DFT results

| Crystal | Space group | Method | Magnetic moment [μB per atom] |
|---|---|---|---|
| Rb2LiFeO4 | C2 | DFT (PBE) | 0.00 |